Simulation summary

crystal & system & method & remark & trap energy E$_T$ − E$_V$ for the +2/+1 transition, with E$_V$ of 4H-SiC [eV] \\
\hline
O vacancy near the interface of nitrided SiO2 on 4H-SiC(11-20) & 4.6 Å deep in the a-SiO$_2$ layer measured from interface 1, bonded to 2 Si & HISS & one site in one model; a metastable level in HSE06; the same calculation in HSE06 missed its lab check & 1.49 \\